Simulation summary

Compound	Symmetry	System	Method	Remark	Result
NbAl3	I4/mmm	Pd migration by the vacancy mechanism, on Al's site, paired with a vacancy of Al, rich limits set by the pure elements or spontaneous vacancies, ignoring other compounds	optB86b-vdW on r2SCAN geometries	the same calculation in r2SCAN missed its lab check; diffusion in real samples may be far faster	Nb-rich activation energy for diffusion via equilibrium vacancies 3.72 eV; Al-rich activation energy for diffusion via equilibrium vacancies 4.28 eV
rutile TiO2	P42/mnm	Mo on Ti's site, net spin 2 μB at charge 0 and 3 μB at charge -1, in a metastable form at charge 0	r2SCAN + one-dimensional multiphonon theory with HSE06 coupling	the carrier changes its orbital on the way; depends on the cell's size; the host also self-traps holes; from an extrapolated curve; other routes probably dominate; such values missed their lab check badly, and real capture can be far faster	direct multiphonon-emission cross section for valence-band hole capture at 300 K, q = -1 2.2e-22 cm²
Ge	Fd-3m	Mn on Ge's site at the perfect screw dislocation, Burgers vector 1/2⟨110⟩, line along ⟨110⟩, core structure: glide set, reconstructed with a double period, one defect per 16.1 Å of line	r²SCAN	-	nearest-neighbor distance of Mn in bulk, q = -2 2.44 Å; Löwdin charge of Mn in the bulk, charge state -2 1.01 e; local magnetic moment of Mn in the bulk host, charge state -2 (Hirshfeld partitioning) 4.19 μB
F-terminated Si(100)-(2×1) (one F per dimer atom)	-	N atom (in C2H6N; bonded to 2 C, and to Si of the surface) of reacted ZrCp(NMe2)3 (split into C9H17FN2Zr (with F from the slab, on F) and C2H6N (on Si)), 0.85 nm⁻² coverage	r2SCAN ΔSCF on r2SCAN+rVV10 geometries	not checked against measurements; other products may be lower	shift in N 1s binding energy from N bonded to 2 C and Zr in gas-phase ZrCp(NMe2)3 (mean over 3 atoms) 1.21 eV; initial-state part of the N 1s shift (relative to N bonded to 2 C and Zr in gaseous ZrCp(NMe2)3, a mean over 3 such atoms) 2.45 eV; final-state (screening) part of the N 1s shift (relative to N bonded to 2 C and Zr in gaseous ZrCp(NMe2)3, a mean over 3 such atoms) -1.24 eV
AlN	-	B-O pair (B_{Al}–O_{N}), charge 0, Cs symmetry, local vibrational mode: the only one, mostly of atoms other than the defect's B and O, in a phonon gap	HSE06 at r2SCAN's lattice	its lab check passed, but had no case like this	harmonic frequency 594 cm^-1
amorphous InGaZnO_x (In/Ga/Zn molar ratio 2/3/1)	-	O atom (of a hydroxyl; neighbours Ga at 1.93 Å (which has 4 O), Ga at 2.17 Å (5 O); H at 0.971 Å; 0.97 Å from the defect) at interstitial H (charge +1; as a hydroxyl; nearest metals Ga at 2.4 Å, Ga at 2.7 Å, Ga at 2.7 Å, Ga at 3.4 Å and In at 3.5 Å)	r2SCAN with a full core hole	such values missed their lab check; a learned potential made the glass	chemical shift of the O K absorption edge onset vs. the same atom with the defect absent 1.59 eV; centre-of-gravity shift of the O K-edge absorption spectrum with respect to the same atom in the defect-free cell 0.69 eV
SiFI3/Mo5Si3(110) (Si-terminated)	-	-	rev-vdW-DF2	-	ΔZPE of adsorption 0 eV; total net Bader charge summed over the adsorbate atoms -0.10 e; Δφ on adsorption at 1.01 nm² per adsorbate -0.33 eV; highest harmonic vibrational frequency of the adsorbate 833 cm^-1
reaction Zr(N(CH3)2)3(Cp)* + H* → Zr(N(CH3)2)2(Cp)* + HN(CH3)2* on Si-terminated ZrSi2(021) (axes c < a < b)	-	-	r2SCAN+rVV10//rev-vdW-DF2	the same calculation in rev-vdW-DF2 missed its lab check; the saddle is only one stage's, and another may be higher; DFT didn't follow the whole path	activation energy relative to the separately adsorbed reactants 1.20 eV
P substituting for Mo at the metastable form of the coincidence interface of tetragonal MoSi2(110) with O-terminated α-quartz SiO2(0001)	-	1 solute per 1.59 nm², 9:7 surface unit cell match, twist angle 19°, SiO2 strain 4.4% and 4%	RPBE	the same calculation in r2SCAN missed its lab check; an idealized interface, with no sites tried inside the SiO2; the partner has distorted; the clean interface may be only metastable; the conductor would break within itself first; the fracture surfaces are metastable; the bare oxygen-rich face may have a lower form	Rice-Wang change in work of separation per solute atom, solute on the MoSi2 fracture surface (negative if embrittling) -0.15 eV
GaP	-	N-vacancy pair (N_{P}–V_{Ga}), charge -2, spin 1/2, about C1 symmetry, nucleus: P with 3 Ga at 2.33 to 2.37 Å, 3.44 Å from the atom with the most spin	DD-PBE0 on HSE06 geometries	the isotropic part lacks core polarization	isotropic ³¹P hyperfine coupling constant 408 MHz; anisotropic part of the ³¹P hyperfine tensor, (A∥ − a_iso)/2 87.0 MHz
amorphous InGaZnO_x (In/Ga/Zn molar ratio 3/2/1)	-	O atom (bonded to 2 In, 1 Ga and 1 Zn; to 1 In, 1 Ga and 1 Zn without the defect; 2.71 Å from the defect) at an O vacancy (charge +2; the missing O was bonded to 1 In and 2 Ga; nearest metals Ga at 1.7 Å, In at 2.3 Å, Ga at 2.9 Å, Ga at 3.0 Å and In at 3.5 Å)	HSE06 on r2SCAN geometries	such values missed their lab check; a learned potential made the glass; the sign means little, as η is near 1	¹⁷O quadrupolar coupling constant C_Q 4.66 MHz
gaseous nHexNH2	-	name: hexylamine	binary-encounter-Bethe (BEB) theory on G0W0 levels//ωB97X-D3(BJ)	not checked against measurements	ionization rate constant K_iz for Maxwellian electrons at T_e = 2 eV 3.6e-16 m³/s; ionization rate constant K_iz for Maxwellian electrons at T_e = 3 eV 3.4e-15 m³/s; ionization rate constant K_iz for Maxwellian electrons at T_e = 5 eV 2.4e-14 m³/s; ionization rate constant K_iz for Maxwellian electrons at T_e = 10 eV 1.4e-13 m³/s
α-quartz SiO2	#154	C-Li pair (C_{O}–Li_{i}), μ_tot(q = 0) = 1 μB, μ_tot(q = -1) = 0 μB	r²SCAN	such energies were too low in their lab check	vertical emission energy for radiative electron capture at charge state 0 1.89 eV; vertical absorption energy for exciting an electron from the defect at charge -1 to the conduction band 4.25 eV; vertical emission energy for radiative hole capture at charge state -1 2.36 eV; E_abs for hole photoemission to the valence band from q = 0 (vertical) 4.72 eV
V_O + 2 F near the m-HfO2(001)/a-SiO2 interface	-	d = 2.5 Å from interface 1 into m-HfO2	HISS	one site in one model; involves a charge at which the stack's own anions bond to each other; the same calculation in HSE06 missed its lab check	CTL (+2/+1) relative to the m-HfO2 VBM 1.30 eV
Ti diffusion along the Σ5 (210)[001] symmetric tilt grain boundary in bcc W	-	-	r²SCAN	this method missed its lab check	E_a along [001], with any defect formation energy included 3.00 eV; E_a along [1-20], with any defect formation energy included 4.04 eV
cleavage of the Si–O bond by HF in water for the SiF3-OSiH3 cluster model of SiO2	-	associative pathway, 6 additional explicit waters, etchant concentration 1 mol/L	ωB97M-V/SMD//B3LYP-D4	this method missed its lab check; rough, as its top isn't a saddle	gas-phase electronic contribution to the activation free energy at 25 °C -28.4 kJ mol⁻¹; implicit-solvent correction to the activation free energy at 25 °C -0.6 kJ mol⁻¹; ΔZPVE term in ΔG‡ (25 °C) 7.4 kJ mol⁻¹; thermal enthalpy contribution to ΔG‡ at 25 °C 1.1 kJ mol⁻¹; −TΔS‡ at 25 °C 52.5 kJ mol⁻¹